First-principles data

- PdRhO$_2$ delafossite: r2SCAN calculated density 8.33 g/cm^3, formation energy ΔE$_{cp}$ relative to the most competing phases -19 meV atom⁻¹, E$_{coh}$ 4.54 eV/atom, density of states at the Fermi level 0.15 per eV per atom
- titanium chromium arsenide TiCrAs in P$\bar{6}$2m: r2SCAN atomic volume 14.9 Å³ per atom